Relaxed structures from a DFT study of gaseous PtCl2(cod); name: dichloro(1,5-cyclooctadiene)platinum

They can include metastable forms and fragments. An ion may have rearranged or come apart. Learned potentials proposed many of the starting structures.

The cation of PtCl2(cod) (8 C, 2 Cl, 12 H and 1 Pt atoms, charge +1, doublet), relaxed in ωB97X-D3(BJ):
23
pbc="F F F"
Pt 0.415 1.589 0.278
Cl 1.986 3.049 1.156
Cl -0.205 3.811 0.056
C -0.015 -0.303 -2.001
C 0.946 -1.104 -1.108
C 1.508 -0.265 0.029
C 0.97 -0.211 1.324
C -0.295 -0.891 1.792
C -1.444 -0.808 0.773
C -1.444 0.508 0.011
C -0.838 0.709 -1.239
H 0.559 0.246 -2.763
H -0.695 -0.973 -2.556
H 1.785 -1.467 -1.717
H 0.461 -1.998 -0.693
H 2.549 0.063 -0.082
H 1.64 0.133 2.122
H -0.065 -1.94 2.046
H -0.6 -0.409 2.733
H -1.411 -1.641 0.058
H -2.402 -0.899 1.303
H -2.208 1.238 0.306
H -1.195 1.563 -1.829

The anion of PtCl2(cod) (8 C, 2 Cl, 12 H and 1 Pt atoms, charge -1, doublet), relaxed in ωB97X-D3(BJ):
23
pbc="F F F"
Pt 0.045 1.687 0.273
Cl 1.657 3.41 -0.288
Cl -1.483 3.229 1.356
C 0.535 -0.934 1.714
C -0.866 -1.114 1.092
C -1.417 0.177 0.484
C -1.36 0.484 -0.901
C -0.568 -0.317 -1.915
C 0.817 -0.756 -1.395
C 1.429 0.247 -0.415
C 1.376 0.104 0.997
H 0.421 -0.6 2.758
H 1.06 -1.911 1.756
H -1.562 -1.464 1.872
H -0.853 -1.91 0.33
H -2.24 0.638 1.041
H -2.133 1.148 -1.305
H -1.142 -1.202 -2.259
H -0.429 0.323 -2.802
H 0.758 -1.749 -0.923
H 1.501 -0.875 -2.251
H 2.278 0.818 -0.804
H 2.178 0.567 1.584

The neutral form of PtCl(cod) (8 C, 1 Cl, 12 H and 1 Pt atoms, doublet), relaxed in ωB97X-D3(BJ):
22
pbc="F F F"
Pt -1.396 0.3 -1.207
Cl -3.61 0.882 -1.296
C 0.666 1.281 0.936
C 1.268 1.452 -0.475
C 0.699 0.509 -1.517
C 0.406 -0.853 -1.32
C 0.69 -1.613 -0.029
C -0.503 -1.625 0.949
C -1.318 -0.351 0.956
C -0.811 0.937 0.924
H 0.802 2.221 1.492
H 1.214 0.515 1.502
H 1.071 2.477 -0.825
H 2.367 1.347 -0.43
H 0.839 0.841 -2.553
H 0.321 -1.471 -2.222
H 0.946 -2.653 -0.281
H 1.586 -1.195 0.452
H -0.154 -1.851 1.973
H -1.186 -2.443 0.671
H -2.382 -0.462 1.193
H -1.516 1.754 1.105

The cation of PtCl(cod) (8 C, 1 Cl, 12 H and 1 Pt atoms, charge +1, singlet), relaxed in ωB97X-D3(BJ):
22
pbc="F F F"
Pt -1.39 0.334 -1.139
Cl -3.53 0.918 -1.048
C 0.622 1.314 0.913
C 1.31 1.445 -0.457
C 0.755 0.496 -1.499
C 0.461 -0.853 -1.302
C 0.728 -1.611 -0.012
C -0.515 -1.654 0.892
C -1.349 -0.401 0.825
C -0.847 0.943 0.791
H 0.692 2.273 1.446
H 1.123 0.57 1.548
H 1.176 2.469 -0.836
H 2.399 1.292 -0.366
H 0.826 0.842 -2.54
H 0.297 -1.462 -2.201
H 1.026 -2.638 -0.264
H 1.587 -1.162 0.505
H -0.241 -1.83 1.948
H -1.163 -2.495 0.605
H -2.396 -0.514 1.134
H -1.572 1.722 1.056

The anion of PtCl(cod) (8 C, 1 Cl, 12 H and 1 Pt atoms, charge -1, singlet), relaxed in ωB97X-D3(BJ):
22
pbc="F F F"
Pt -1.341 -0.005 -1.791
Cl -3.608 0.25 -2.22
C 0.877 1.293 0.955
C 1.014 1.586 -0.551
C 0.624 0.496 -1.541
C 0.434 -0.91 -1.304
C 0.536 -1.649 0.035
C -0.675 -1.536 0.973
C -1.169 -0.171 1.387
C -0.532 1.006 1.405
H 1.244 2.18 1.502
H 1.55 0.471 1.234
H 0.425 2.489 -0.792
H 2.074 1.859 -0.732
H 1.034 0.732 -2.537
H 0.751 -1.551 -2.141
H 0.643 -2.724 -0.193
H 1.466 -1.38 0.565
H -0.476 -2.13 1.889
H -1.524 -2.029 0.47
H -2.222 -0.158 1.694
H -1.126 1.882 1.695
